Computed values

* BrHSZr, neutral S antisite on the Br site (S<sub>Br</sub>) in a sheet, 48-atom simulation cell, with respect to the elemental phases: PET-OMat-S (machine-learned potential) formation energy 0.60 eV
* (100)-oriented tetragonal Al<sub>8</sub>Rh surface (I4/mmm, #139), 8.4 Å thick: DFT (PBEsol) N(E) within ~0.2 eV of E<sub>F</sub> 0.393 states/eV per atom
* In<sub>2</sub>STe, P-on-S substitution (P<sub>S</sub>) in a sheet, 1 out of 9: DFT (PBEsol) computed largest eigenvalue gap in the neighborhood of the Fermi level 0.841 eV, computed occupied-unoccupied gap 0.000 eV
* monoclinic Ag<sub>4</sub>AuPd (C2/m, #12), neutral Au antisite on the Pd site (Au<sub>Pd</sub>), 36-atom supercell: HSE06 hybrid DFT N(E) within ~0.4 eV of E<sub>F</sub> 0.242 states/eV per atom
* orthorhombic AsBiCa<sub>4</sub>O (Cmcm, #63): DFT (PBEsol) m<sub>h</sub>* (harmonic average over directions) 0.220 m_e, alloy formation enthalpy from the I4/mmm parent compounds Ca<sub>4</sub>Bi<sub>2</sub>O and Ca<sub>4</sub>As<sub>2</sub>O 17.58 meV/atom
* monoclinic Ag<sub>6</sub>Al<sub>5</sub> (Cm, #8), Pb-on-Al substitution (Pb<sub>Al</sub>) (next to 4 Ag and 8 Al), 1 out of 15: DFT-LDA (remark: doubtful: it includes the strain energy of another functional's geometry) ΔE<sub>sub</sub> 1.18 eV
* cubic OZn (Pm-3n, #223): DFT (PBEsol) median of the energy distribution of optical transitions 6.855 eV
* Cs4BeP2 (R-3m), (11-20) surface, 6.0 Å film: r2SCAN meta-GGA EA 0.76 eV